Calculated properties

At the GGA-PBE level, LiNbO3 (space group R3m) shows a frequency of the lowest Γ-point optical mode (negative values denote imaginary frequencies) of 152.9 cm^-1, a one-third of the trace of the high-frequency dielectric tensor of 4.765, an orientationally averaged refractive index in the long-wavelength limit of 2.183 and a birefringence Δn (n$_e$ − n$_o$) of -0.155. In the lab, LiNbO3 (R3c) shows an electronic permittivity of 4.5 (single crystal, at 1060 nm, square of refractive index at 1.06 um), a refractive index of 2.286 (single crystal, n0) and a size of the birefringence of 0.086 (single crystal, at 633 nm).

At the PBE+U level, Ag2FeGeO4 (space group Pc) shows a maximum local spin moment of 3.720 Bohr magnetons.

According to WC, CoZrSi$_2$ (space group Pmn2$_1$) has a mean density of states in a window of roughly ±0.2 eV centred on E$_F$ of 0.453 states/eV per atom.

At the DFT-LDA level, TiO$_2$-II (-0.5% uniaxial deformation along [001]) shows a d$_{max}$ from O to its first coordination shell of 2.058 angstrom and a strain averaged over the two transverse directions of 0.165 %.

At the MACE-MPA-0 (machine-learned potential) level, VTaSi$_2$ (space group R$\bar{3}$m) shows a bulk elastic modulus of 122 GPa.

According to GGA-PBE, hexagonal diamond (C) has a calculated E$_g$^dir of 4.960 eV. When C (diamond, Fd-3m) is measured, the smallest direct gap is 7.12 eV (onset of direct absorption, natural diamond, optical absorption).

According to GGA-PBEsol, Ba$_3$Sn$_2$TiO$_9$ (space group P4/mmm) has a mean atomic volume of 13.6 A^3/atom.

According to MACE-MPA-0 (machine-learned potential), SnGeSi$_2$O$_8$ (space group Immm) has a bulk elastic modulus of 233 GPa.

At the DFT-LDA level, Zr2STe3 (space group P-3m1) (on the lattice of Mo2STe3) shows a calculated bandgap of 0.00 eV.

At the vdW-DF-C09 level, Cu$_2$Al$_2$S$_3$Se (space group C2) shows a ΔH$_f$ of -0.88 eV/atom.

At the r2SCAN+D3(BJ) level, NbWMo$_2$S$_8$ (space group Pmm2) shows a mean density of states in a window of roughly ±0.4 eV centred on E$_F$ of 0.269 states/eV per atom.

According to vdW-DF-cx, InAl$_2$As$_2$Sb (space group P3m1) (remark: doubtful: the gap is so narrow that the bands may be inverted) has an electron band mass of 0.04 m₀.

According to optB88-vdW, HfZrTi2S8 (space group P3m1) (+3% biaxial strain in the (0001) plane) has a strain-induced change in total energy of 18.36 meV atom⁻¹ and an average in-plane stress (σ$_{xx}$ + σ$_{yy}$)/2 (tensile > 0) of 4.452 GPa.

At the rev-vdW-DF2 level, Ti$_3$W$_2$VN$_6$ (space group Amm2) shows a mean atomic volume of 9.5 A^3/atom.

At the GGA-PBEsol level, CuGaTe$_2$ (space group I4$_1$/amd) shows a ΔH$_f$ of -0.08 eV/atom. When CuGaTe2 (I-42d) is measured, the formation enthalpy is -0.4358 eV/atom.

According to GGA-PBEsol, BaPbZr$_2$O$_6$ (space group I4mm) (under biaxial strain of -0.8% in the (001) plane) has a (001) out-of-plane strain of 0.703 %.

According to GLLB-SC, a two-dimensional (2D) nanosheet of Sb$_2$STe$_2$ has an electron band mass of 0.18 m₀.

At the rev-vdW-DF2 level, PHF$_2$ (space group P2$_1$2$_1$2$_1$) (under biaxial strain of -1.5% in the (001) plane) (remark: doubtful) shows a hole conductivity effective mass (directional harmonic mean) of 1.435 m₀.

At the GGA-PBE level, Ni$_3$Cu$_3$Sn$_2$ (space group Pm) shows a distance from tin to the closest atom in its first coordination shell of 2.645 angstrom and a d$_{max}$ from Sn to its first coordination shell of 2.777 angstrom.

According to GGA-PBEsol, Al$_4$PAs$_2$Sb (space group Pmm2) (remark: without LO-TO splitting) has a highest-frequency Γ mode without LO–TO splitting of 413 cm^-1.

According to PET-OMat-S (machine-learned potential), VNbC2 (space group Imma) has an isotropic aggregate V$_S$ of 5.087 km/s and an elastic Debye temperature θ$_D$ of 772.0 K.

According to GGA-PBE, Cu$_2$Cd$_2$N (space group P4/mmm) has a mean density of states in a window of roughly ±0.4 eV centred on E$_F$ of 0.352 states/eV per atom.

At the PET-MAD-S 1.6 (machine-learned potential) level, Si$_5$C$_3$Ge$_2$ (space group Imm2) (pressure: 3 GPa) shows a mean atomic volume of 14.2 A^3/atom.

According to SevenNet-0 (machine-learned potential), B3Al5N8 (space group Pm) has a ΔH$_f$ of -1.10 eV/atom.